{"compound": "cubic CaF2", "space_group": "No. 225", "system": "H_i, charge state -1, full octahedral (Oh) symmetry", "method": "PBEsol at r2SCAN's lattice", "interatomic distance d_H–F from the defect H, averaged over 8 adjacent F atoms [angstrom]": 2.498}